Simulation summary

single-silanol-terminated (101) surface of α-cristobalite SiO<sub>2</sub> with a hydroxyl density of 4.9 nm⁻², etch step (*O)2(*S)SiF + H(g) → (*O)2SiHF + *S• (H• breaking the Si-S back bond, from the Si side; S in place of one of the site's O neighbours), lateral cell size: 1.63 nm²; HSE06-D3(BJ)//r2SCAN+rVV10 with a CCSD(T) cluster correction (remark: this method missed its lab check on barriers; a lower path may exist; semilocal DFT tends to lower or remove radicals' barriers); activation energy from the adsorbed state: 0.54 eV; ΔE‡ measured from the separated reactants: 0.54 eV; backward barrier: 0.22 eV; largest energy rise from any state to a later one on the reaction profile (overall barrier): 0.54 eV
(0001) face of beta-Si<sub>3</sub>N<sub>4</sub> bearing 6.0 fluorine atoms and 6.0 NH groups per square nanometer, etch step (*N)SiF3 + H(g) → *N• + SiHF3(g) (H• breaking the last Si-N back bond, from the Si side; once the site has reacted with 2 HF), lateral cell size: 1.50 nm²; HSE06-D3(BJ)//r2SCAN+rVV10 (remark: this method missed its lab check on barriers; a lower path may exist; semilocal DFT tends to lower or remove radicals' barriers); activation energy from the adsorbed state: 0.96 eV; ΔE‡ measured from the separated reactants: 0.93 eV; reverse activation barrier with respect to the adsorbed final state: 0.42 eV; overall energy barrier (largest increase from any state to a subsequent one, including desorption): 0.96 eV
H-terminated Ge(111) (one H per surface Ge atom), etch step (*Ge)GeH(OH)2 + HF(g) → *GeH + GeHF(OH)2(g) (HF breaking the last Ge-Ge back bond), lateral cell size: 1.25 nm²; HSE06-D3(BJ)//r2SCAN+rVV10 with a ωB97M-V cluster correction (remark: r2SCAN+rVV10 missed its lab check on barriers); activation energy from the adsorbed state: 2.07 eV; ΔE‡ measured from the separated reactants: 1.61 eV; reverse activation barrier with respect to the adsorbed final state: 1.91 eV